## Sn2O3 (space group C2/m), -2% biaxial strain in the (001) plane
rVV10 results
ΔE vs. the undeformed cell: 4.873 meV per atom
mean in-plane stress (negative in compression): -2.518 GPa

## Y2CS (space group P6_3/mmc)
mBEEF results
calculated minimum direct band gap: 0.788 eV

## ScBiSb2S6 (space group R3m)
HSE06+D3(BJ) results
calculated minimum direct band gap: 1.122 eV
harmonic mean of the directional hole effective masses: 0.672 m0

## CuPd2Fe (space group P4/mmm)
optPBE-vdW results
lowest zone-center optical phonon frequency (negative if imaginary): 100.1 cm^-1

## LaPb2 (space group I41/amd)
r²SCAN+rVV10 results
formation energy: -0.48 eV/atom
expt.: LaPb2 (phase not stated): formation enthalpy -180.8 kJ/mol, or -0.6246 eV/atom (direct isoperibol calorimetry)

## AgFeBa2O6 (space group Fm-3m)
r2SCAN results
remark: not the ground state
DOS within ~0.2 eV of EF: 0.498 states/eV per atom
spin polarization around the Fermi energy: -51.88 %
Hill-averaged shear modulus GH: 62.50 GPa
aggregate Young's modulus Y (VRH): 160.0 GPa
largest local spin magnetic moment μ_spin: 2.621 μ_B
Poisson's ratio (Voigt–Reuss–Hill average): 0.280

## ordered Na0.5Li0.5InTe2 (space group I-4)
r2SCAN results
calculated minimum direct band gap: 1.826 eV

## PbSb2O6-type CaSb2O6 (space group P-31m), -4.5% biaxial strain parallel to (0001)
mBJ results
remark: doubtful
harmonic mean of the directional hole effective masses: 2.563 m0

## ordered AgGaS0.5Se1.5 (space group C2), +0.8% biaxial strain parallel to (001)
PBEsol results
calculated minimum direct band gap: 0.444 eV

## Ba4Zn2AsP3 (space group Cm)
PBEsol results
polycrystalline longitudinal sound velocity: 3.818 km/s
polycrystalline shear wave velocity: 2.071 km/s
Debye temperature derived from elastic moduli: 226.5 K

## Ca6S5Se (space group C2/m), uniaxial [100] strain of -1%
GW (G0W0 from PBEsol) results
calculated band-gap energy: 3.87 eV

## CuCs5Sb2 (space group R-3m)
PBEsol results
harmonic mean of the directional hole effective masses: 0.760 m0
Hill-averaged shear modulus GH: 5.06 GPa
aggregate Young's modulus Y (VRH): 13.58 GPa
c11: 26.46 GPa
c12: 11.55 GPa
c13: 4.46 GPa

## Ca4ClF7 (space group Pm)
PET-MAD-S 1.6 (machine-learned potential) results
average volume per atom: 15.3 A^3/atom

## Mo3Ir (space group Pm-3n), at 7.5 GPa
HSEsol results
DOS within ~0.2 eV of EF: 0.788 states/eV per atom

## Ti3RhPt2 (space group P4/mmm)
PBEsol results
DOS within ~0.2 eV of EF: 1.079 states/eV per atom
Hill-averaged shear modulus GH: 75.21 GPa
aggregate Young's modulus Y (VRH): 202.0 GPa
c11: 319.8 GPa
c12: 143.8 GPa
c13: 166.1 GPa

## BeCd4Te5 (space group Imm2)
PET-MAD-S 1.6 (machine-learned potential) results
remark: without LO-TO splitting
ω_max(Γ): 427 cm^-1

## GaZn2NaO4 (space group I-42m), +2% biaxial strain parallel to (110)
HSE06 results
calculated minimum direct band gap: 3.296 eV

## PtHfSi (space group P-62m)
PBEsol results
remark: without LO-TO splitting
ω_max(Γ): 382 cm^-1

## InScS2 (space group R3m), -3.6% biaxial strain parallel to (0001)
PET-OMAD-S (machine-learned potential) results
ΔE vs. the undeformed cell: 18.27 meV per atom
mean in-plane stress (negative in compression): -4.064 GPa

## PtSnS2Se2 (space group P-3m1), +1% biaxial strain parallel to (0001)
HSE06+D3(BJ) results
calculated minimum direct band gap: 1.554 eV
ΔE vs. the undeformed cell: 2.138 meV per atom
mean in-plane stress (negative in compression): 1.674 GPa

## VBiO5 (space group C2/c)
HSE06 results
lowest zone-center optical phonon frequency (negative if imaginary): 35.23 cm^-1

## SnHfCd2O6 (space group R3), -1.5% biaxial strain parallel to (0001)
TM results
average volume per atom: 12.5 A^3/atom

## Ag4In3GaO8 (space group P-3m1)
PBE0-1/3 results
calculated minimum direct band gap: 4.063 eV

## ThK2GeSeS3 (space group Pm), lattice fixed to that of K2ThSnSeS3
HSE06 results
calculated minimum direct band gap: 2.905 eV

## CdPbCaO2Br2 (space group Cm)
PBEsol results
average volume per atom: 21.5 A^3/atom

## Mo2VHf2 (space group R-3m)
PET-OMAD-S (machine-learned potential) results
remark: without LO-TO splitting
ω_max(Γ): 223 cm^-1

## CuCo2Ta (space group P4/mmm)
PBEsol results
formation energy: -0.17 eV/atom

## PbAl3 (space group Pm-3m)
PBEsol results
compression modulus: 57 GPa

## ordered Hg0.75Zn0.25Se0.25Te0.75 (space group Pmm2)
GAM results
average volume per atom: 35.7 A^3/atom

## ordered Ga0.5Al1.5PBi (space group R3m)
PBEsol+D3 results
formation energy: -0.07 eV/atom

## Hg3As2BrCl (space group P1)
r²SCAN+D3(BJ) results
formation energy: -0.37 eV/atom

## Ti2SiGeO8 (space group I-4m2), on the lattice of Sn2SiGeO8
r²SCAN+D3(BJ)-ATM results
remark: without LO-TO splitting
ω_max(Γ): 879 cm^-1